Simulation summary

compound & space group & system & theory & result \\
\hline
ordered Ta0.5Nb0.5Sn2Se6 & - & two-dimensional structure & PBEsol & electronic DOS in a window of about ±0.4 eV centered on the Fermi energy 0.286 states/eV per atom; alloy formation energy referenced to the corresponding NbSn2Se6 and TaSn2Se6 sheets -0.626 meV atom⁻¹ \\
wurtzite InN & P63mc, no. 186 & (10-10) slab, 6.2 Å film & revPBE+D3(BJ) & ionization energy 5.0 eV \\
monoclinic GeO6Te2 & P21/c, no. 14 & (010) slab, 10.3 Å film & HSE06@PBE & ionization energy 7.9 eV \\
ordered Sn2.5Ge2.5H2 & - & two-dimensional structure & PBE & ionization energy 4.5 eV \\